monoclinic HfO2 in P21/c, Br on O's site, charge 0, spin 1/2, on the O site with 3 Hf at a mean 2.08 Å, about C1 symmetry, nucleus: Hf with 7 O at 2.04 to 2.23 Å, 3.24 Å from the atom with the most spin
functional: HSE06 hybrid DFT
remark: hardly checked against measurements for such a metal; the orbital term is left out, and may be large; the isotropic part lacks core polarization
principal ¹⁷⁷Hf hyperfine value (smallest in size): 6.38 MHz
principal ¹⁷⁷Hf hyperfine value (middle in size): 7.31 MHz
principal ¹⁷⁷Hf hyperfine value (largest in size): 8.11 MHz

hafnium orthosilicate in #141, Ti_Hf–P_Si, charge -1, spin 1, about Cs symmetry, nucleus: Hf with 8 O at 2.12 to 2.31 Å, 3.6 Å from the atom with the most spin
functional: HSE06 hybrid DFT
remark: hardly checked against measurements for such a metal; the isotropic part lacks core polarization
principal ¹⁷⁷Hf hyperfine value (smallest in size): 2.01 MHz
principal ¹⁷⁷Hf hyperfine value (middle in size): 2.07 MHz
principal ¹⁷⁷Hf hyperfine value (largest in size): 2.39 MHz